Computed values

At the r2SCAN level, SiGe:Zn (F-43m, N_Zn = 7.3×10²⁰ cm⁻³, 3.12% of Ge sites) (ordered alloy, periodic array of neutral dopants, at the undoped r2SCAN lattice, no spin-orbit coupling) (remark: not checked against measurements) shows an Ec(L) − E_CBM in the undoped host of 0.421 eV and a doping-induced shift of the L valley relative to the conduction band edge of 0.012 eV.

According to r2SCAN, GaAs:Sc (F-43m, N_Sc = 6.9×10²⁰ cm⁻³, 3.12% of Ga sites) (periodic array of neutral dopants, at the undoped r2SCAN lattice, no spin-orbit coupling) (remark: not checked against measurements) has an Ec(L) − E_CBM in the undoped host of 0.409 eV and a doping-induced shift of the L valley relative to the conduction band edge of -0.008 eV.

At the HSE06 on r2SCAN geometries level, AlSb:O (F-43m, [O] = 1.1×10²¹ cm⁻³, 6.25% of the Sb sublattice) (periodic array of neutral dopants, at the undoped r2SCAN+rVV10 lattice, site symmetry 3m, no spin-orbit coupling) (remark: not checked against measurements) shows an Ec(L) − E_CBM in the undoped host of 0.191 eV and an energy of the zone-centre electron valley measured from the conduction-band edge, without doping of 0.524 eV.

According to r2SCAN, GaSb:Be (F-43m, N_Be = 2.7×10²⁰ cm⁻³, 1.56% of Ga sites) (periodic array of neutral dopants, at the undoped r2SCAN+rVV10 lattice, no spin-orbit coupling) (remark: not checked against measurements) has an Ec(L) − E_CBM in the undoped host of 0.194 eV, a doping-induced shift of the L valley relative to the conduction band edge of -0.015 eV, a height of the valley at 0.81 of the Γ-to-X distance above the bottom of the conduction band in the pure host of 0.558 eV and a doped-minus-undoped energy of the conduction valley at fraction 0.81 along Γ–X, each referenced to its own band edge of -0.020 eV.

At the TASK on r2SCAN geometries level, GaSb:Te (F-43m, N_Te = 5.5×10²⁰ cm⁻³, 3.12% of Sb sites) (periodic array of neutral dopants, at the undoped r2SCAN+rVV10 lattice, no spin-orbit coupling) (remark: not checked against measurements) shows an Ec(L) − E_CBM in the undoped host of 0.225 eV, a doping-induced shift of the L valley relative to the conduction band edge of 0.005 eV, a height of the valley at 0.81 of the Γ-to-X distance above the bottom of the conduction band in the pure host of 0.684 eV and a doped-minus-undoped energy of the conduction valley at fraction 0.81 along Γ–X, each referenced to its own band edge of 0.013 eV.